DFT results

Q: What does rev-vdW-DF2 give for adsorbed C2 on Ir(211)?
A: The shortest adsorbate-to-substrate C–Ir bond distance is 2.00 Å and the carbon–carbon bond length in the adsorbate is 1.41 Å.